DFT results

We ran PBE0-D3(BJ) on the gas-phase reaction Ru(allyl)2(CO)2 → Ru(allyl)2(CO) + CO and found that its Ru-C distance to the leaving ligand in the reactant is 1.885 Å, its total Wiberg-Mayer bond order to the leaving ligand is 0.95, its relaxed force constant of the bond that breaks is 292 N/m, its Bader charge on the leaving ligand in the reactant is -0.18 e and its electronic dissociation energy to unrelaxed fragments is 222 kJ/mol.
When the gas-phase reaction Ru(C2Me2)(CO)4 → Ru(CO)4 + butyne (C2Me2: 2-butyne, butyne: 2-butyne) is calculated with PBE0-D3(BJ), the Ru-C distance to the leaving ligand in the reactant is 2.195 Å, the total Wiberg-Mayer bond order to the leaving ligand is 0.78, the Bader charge on the leaving ligand in the reactant is -0.16 e and the electronic dissociation energy to unrelaxed fragments is 252 kJ/mol.
When the gas-phase reaction Ru(chd)(CO)3 → Ru(chd)(CO)2 + CO (chd: 1,3-cyclohexadiene) is calculated with PBE0-D3(BJ), the Ru-C distance to the leaving ligand in the reactant is 1.915 Å, the total Wiberg-Mayer bond order to the leaving ligand is 0.88, the relaxed force constant of the bond that breaks is 265 N/m, the Bader charge on the leaving ligand in the reactant is -0.18 e and the electronic dissociation energy to unrelaxed fragments is 210 kJ/mol.
When the gas-phase reaction RuCpH(CO)2 → RuCpH(CO) + CO is calculated with PBE0-D3(BJ), the Ru-C distance to the leaving ligand in the reactant is 1.856 Å, the total Wiberg-Mayer bond order to the leaving ligand is 1.08, the relaxed force constant of the bond that breaks is 353 N/m, the Bader charge on the leaving ligand in the reactant is -0.18 e and the electronic dissociation energy to unrelaxed fragments is 283 kJ/mol.
When the gas-phase reaction Ru(tBu-amd)2(CO)2 → Ru(tBu-amd)2(CO) + CO (tBu-amd: N,N'-di-tert-butylacetamidinato) is calculated with PBE0-D3(BJ), the Ru-C distance to the leaving ligand in the reactant is 1.852 Å, the total Wiberg-Mayer bond order to the leaving ligand is 1.08, the relaxed force constant of the bond that breaks is 330 N/m, the Bader charge on the leaving ligand in the reactant is -0.18 e and the electronic dissociation energy to unrelaxed fragments is 243 kJ/mol.
When the gas-phase reaction RuCpEt(CO)2 → RuCp(CO)2 + Et is calculated with PBE0-D3(BJ), the Ru-C distance to the leaving ligand in the reactant is 2.145 Å, the total Wiberg-Mayer bond order to the leaving ligand is 0.70, the relaxed force constant of the bond that breaks is 186 N/m, the Bader charge on the leaving ligand in the reactant is -0.19 e and the electronic dissociation energy to unrelaxed fragments is 263 kJ/mol.
When the gas-phase reaction RuCp2 → RuCp + Cp is calculated with PBE0-D3(BJ), the Ru-C distance to the leaving ligand in the reactant is 2.170 Å, the total Wiberg-Mayer bond order to the leaving ligand is 1.74, the Bader charge on the leaving ligand in the reactant is -0.31 e and the electronic dissociation energy to unrelaxed fragments is 630 kJ/mol.
We ran PBE0-D3(BJ) on the gas-phase reaction Ru(hfac)2(CO)2 → Ru(hfac)2(CO) + CO (hfac: hexafluoroacetylacetonato) and found that its Ru-C distance to the leaving ligand in the reactant is 1.873 Å, its total Wiberg-Mayer bond order to the leaving ligand is 1.02, its relaxed force constant of the bond that breaks is 298 N/m, its Bader charge on the leaving ligand in the reactant is -0.06 e and its electronic dissociation energy to unrelaxed fragments is 227 kJ/mol.